Computed values

gaseous Ru(PhEt)(cod) (name: (1,5-cyclooctadiene)(ethylbenzene)ruthenium) was studied in binary-encounter-Bethe (BEB) theory on Hartree-Fock orbitals with an ωB97M-V threshold (remark: not checked against measurements), where its total electron-impact ionization cross section Q$_{ion}$(8 eV) equals 0.528 Å², its total electron-impact ionization cross section Q$_{ion}$(10 eV) equals 1.85 Å² and its total electron-impact ionization cross section Q$_{ion}$(12 eV) equals 3.96 Å².
gaseous HfMe (name: methylhafnium) was studied in binary-encounter-Bethe (BEB) theory on G0W0 levels//ωB97X-D3(BJ) (remark: not checked against measurements), where its total electron-impact ionization cross section Q$_{ion}$(8 eV) equals 1.07 Å², its total electron-impact ionization cross section Q$_{ion}$(10 eV) equals 2.43 Å², its total electron-impact ionization cross section Q$_{ion}$(12 eV) equals 3.73 Å², its total electron-impact ionization cross section Q$_{ion}$(15 eV) equals 5.40 Å², its total electron-impact ionization cross section Q$_{ion}$(20 eV) equals 7.60 Å² and its total electron-impact ionization cross section Q$_{ion}$(30 eV) equals 9.82 Å².
gaseous TiCp(NMe2) (name: (cyclopentadienyl)(dimethylamido)titanium) was studied in binary-encounter-Bethe (BEB) theory on G0W0 levels//ωB97X-D3(BJ) (remark: not checked against measurements), where its total electron-impact ionization cross section Q$_{ion}$(8 eV) equals 0.415 Å², its total electron-impact ionization cross section Q$_{ion}$(10 eV) equals 1.62 Å², its total electron-impact ionization cross section Q$_{ion}$(12 eV) equals 3.15 Å², its total electron-impact ionization cross section Q$_{ion}$(15 eV) equals 5.96 Å², its total electron-impact ionization cross section Q$_{ion}$(20 eV) equals 11.4 Å² and its total electron-impact ionization cross section Q$_{ion}$(30 eV) equals 19.0 Å².
gaseous SiMe2(nBu) (name: butyldimethylsilicon) was studied in binary-encounter-Bethe (BEB) theory on G0W0 levels//ωB97X-D3(BJ) (remark: not checked against measurements), where its total electron-impact ionization cross section Q$_{ion}$(8 eV) equals 0.117 Å², its total electron-impact ionization cross section Q$_{ion}$(10 eV) equals 0.496 Å², its total electron-impact ionization cross section Q$_{ion}$(12 eV) equals 1.16 Å², its total electron-impact ionization cross section Q$_{ion}$(15 eV) equals 3.49 Å², its total electron-impact ionization cross section Q$_{ion}$(20 eV) equals 8.79 Å² and its total electron-impact ionization cross section Q$_{ion}$(30 eV) equals 16.1 Å².
Within binary-encounter-Bethe (BEB) theory on G0W0 levels//ωB97X-D3(BJ), gaseous IrCp(CNMe) (name: (cyclopentadienyl)(methyl isocyanide)iridium) (remark: not checked against measurements; a ground state's spin is unsure) is found to have a total electron-impact ionization cross section Q$_{ion}$(8 eV) of 0.801 Å², a total electron-impact ionization cross section Q$_{ion}$(10 eV) of 2.59 Å², a total electron-impact ionization cross section Q$_{ion}$(12 eV) of 4.61 Å², a total electron-impact ionization cross section Q$_{ion}$(15 eV) of 8.03 Å², a total electron-impact ionization cross section Q$_{ion}$(20 eV) of 13.8 Å² and a total electron-impact ionization cross section Q$_{ion}$(30 eV) of 21.8 Å².
Within binary-encounter-Bethe (BEB) theory on Hartree-Fock orbitals with an ωB97M-V threshold, gaseous Mg(iPr)2 (name: diisopropylmagnesium) (remark: not checked against measurements) is found to have a total electron-impact ionization cross section Q$_{ion}$(8 eV) of 0.107 Å², a total electron-impact ionization cross section Q$_{ion}$(10 eV) of 0.731 Å², a total electron-impact ionization cross section Q$_{ion}$(12 eV) of 1.57 Å², a total electron-impact ionization cross section Q$_{ion}$(15 eV) of 3.64 Å², a total electron-impact ionization cross section Q$_{ion}$(20 eV) of 8.25 Å² and a total electron-impact ionization cross section Q$_{ion}$(30 eV) of 14.6 Å².
Within binary-encounter-Bethe (BEB) theory on G0W0 levels//ωB97X-D3(BJ), gaseous HfCl2(NMe2) (name: dichloro(dimethylamido)hafnium) (remark: not checked against measurements) is found to have a total electron-impact ionization cross section Q$_{ion}$(8 eV) of 0.174 Å², a total electron-impact ionization cross section Q$_{ion}$(10 eV) of 0.619 Å², a total electron-impact ionization cross section Q$_{ion}$(12 eV) of 1.27 Å², a total electron-impact ionization cross section Q$_{ion}$(15 eV) of 3.84 Å², a total electron-impact ionization cross section Q$_{ion}$(20 eV) of 8.48 Å² and a total electron-impact ionization cross section Q$_{ion}$(30 eV) of 14.6 Å².
Within binary-encounter-Bethe (BEB) theory on G0W0 levels//ωB97X-D3(BJ), gaseous BCl2(PH3) (name: dichloro(phosphine)boron) (remark: not checked against measurements) is found to have a total electron-impact ionization cross section Q$_{ion}$(8 eV) of 0.264 Å², a total electron-impact ionization cross section Q$_{ion}$(10 eV) of 0.654 Å², a total electron-impact ionization cross section Q$_{ion}$(12 eV) of 1.20 Å², a total electron-impact ionization cross section Q$_{ion}$(15 eV) of 2.95 Å², a total electron-impact ionization cross section Q$_{ion}$(20 eV) of 6.42 Å² and a total electron-impact ionization cross section Q$_{ion}$(30 eV) of 10.9 Å².
gaseous Ir(Me-amd)2 (name: bis(N,N'-dimethylacetamidinato)iridium) was studied in binary-encounter-Bethe (BEB) theory on G0W0 levels//ωB97X-D3(BJ) (remark: not checked against measurements), where its total electron-impact ionization cross section Q$_{ion}$(8 eV) equals 1.38 Å², its total electron-impact ionization cross section Q$_{ion}$(10 eV) equals 3.73 Å², its total electron-impact ionization cross section Q$_{ion}$(12 eV) equals 6.33 Å², its total electron-impact ionization cross section Q$_{ion}$(15 eV) equals 10.9 Å², its total electron-impact ionization cross section Q$_{ion}$(20 eV) equals 19.9 Å² and its total electron-impact ionization cross section Q$_{ion}$(30 eV) equals 32.2 Å².
gaseous Co(iPr-amd)2 (name: bis(N,N'-diisopropylacetamidinato)cobalt) was studied in binary-encounter-Bethe (BEB) theory on Hartree-Fock orbitals with an ωB97M-V threshold (remark: not checked against measurements; its ionization threshold is unsure), where its total electron-impact ionization cross section Q$_{ion}$(8 eV) equals 0.0582 Å², its total electron-impact ionization cross section Q$_{ion}$(10 eV) equals 0.784 Å², its total electron-impact ionization cross section Q$_{ion}$(12 eV) equals 1.86 Å², its total electron-impact ionization cross section Q$_{ion}$(15 eV) equals 5.63 Å², its total electron-impact ionization cross section Q$_{ion}$(20 eV) equals 16.1 Å² and its total electron-impact ionization cross section Q$_{ion}$(30 eV) equals 32.4 Å².
gaseous Zn(NMe2)2 (name: bis(dimethylamido)zinc) was studied in binary-encounter-Bethe (BEB) theory on G0W0 levels//ωB97X-D3(BJ) (remark: not checked against measurements), where its total electron-impact ionization cross section Q$_{ion}$(8 eV) equals 0.0224 Å², its total electron-impact ionization cross section Q$_{ion}$(10 eV) equals 0.739 Å², its total electron-impact ionization cross section Q$_{ion}$(12 eV) equals 1.52 Å², its total electron-impact ionization cross section Q$_{ion}$(15 eV) equals 3.31 Å², its total electron-impact ionization cross section Q$_{ion}$(20 eV) equals 7.47 Å² and its total electron-impact ionization cross section Q$_{ion}$(30 eV) equals 13.6 Å².
Within binary-encounter-Bethe (BEB) theory on G0W0 levels//ωB97X-D3(BJ), gaseous SiMe2(OMe) (name: methoxodimethylsilicon) (remark: not checked against measurements) is found to have a total electron-impact ionization cross section Q$_{ion}$(8 eV) of 0.0704 Å², a total electron-impact ionization cross section Q$_{ion}$(10 eV) of 0.382 Å², a total electron-impact ionization cross section Q$_{ion}$(12 eV) of 0.827 Å², a total electron-impact ionization cross section Q$_{ion}$(15 eV) of 2.15 Å², a total electron-impact ionization cross section Q$_{ion}$(20 eV) of 5.48 Å² and a total electron-impact ionization cross section Q$_{ion}$(30 eV) of 10.2 Å².